Y2TeSe (space group R3m), +1.5% uniaxial strain along [11-20]
functional: DFT (LDA)
remark: doubtful
mean Fermi speed: 2.726 10⁵ m/s

IrPt3 (space group Pm-3m), on the lattice of IrRh3
functional: DFT-PBEsol
remark: doubtful
mean Fermi speed: 4.037 10⁵ m/s

1T-SiTe2 (space group P-3m1, no. 164)
functional: DFT-HSE06
mean Fermi speed: 5.613 10⁵ m/s

GaLa2Y (space group P4/mmm, no. 123), lattice parameters set to La2YSn values
functional: SCAN+rVV10
mean Fermi speed: 3.051 10⁵ m/s

Ba2CuZn (space group P4/mmm, no. 123), lattice parameters set to Ba2AuCu values
functional: r2SCAN+D3(BJ)
remark: doubtful
mean Fermi speed: 3.790 10⁵ m/s

AsSeSn2 (space group R-3m, no. 166), lattice parameters set to Sn2AsTe values
functional: DFT-HSE06
remark: doubtful
mean Fermi speed: 6.703 10⁵ m/s

AsSn2Te (space group R-3m, no. 166)
functional: WC
remark: doubtful
mean Fermi speed: 7.044 10⁵ m/s

hcp Ir (space group P6_3/mmc, no. 194)
functional: DFT-PBEsol
remark: doubtful
mean Fermi speed: 5.362 10⁵ m/s

InTi (space group P2_1/m, no. 11)
functional: MS2
remark: doubtful
mean Fermi speed: 2.510 10⁵ m/s

Ga2GeZr (space group P4/mmm, no. 123)
functional: DFT-PBEsol
remark: doubtful
mean Fermi speed: 6.829 10⁵ m/s
ρ_0 × λ (∥ c): 11.06 10⁻¹⁶ Ω m²

ordered Hf0.25Zr0.75 (space group Pmm2, no. 25)
functional: sX-LDA
remark: doubtful
mean Fermi speed: 3.822 10⁵ m/s

AgGa2Ge (space group P4/mmm)
functional: rVV10
remark: doubtful
mean Fermi speed: 11.21 10⁵ m/s

Ca2IrB (space group R3m)
functional: rev-vdW-DF2
remark: doubtful
mean Fermi speed: 3.583 10⁵ m/s

TiW (space group Fd-3m, no. 227)
functional: r2SCAN+SOC
remark: doubtful
mean Fermi speed: 4.070 10⁵ m/s

AuInSb2 (space group P4/mmm, no. 123)
functional: DFT-HSE06
remark: doubtful
mean Fermi speed: 9.625 10⁵ m/s

CuLaNiSc (space group Amm2, no. 38)
functional: DFT-r2SCAN
remark: doubtful
mean Fermi speed: 3.181 10⁵ m/s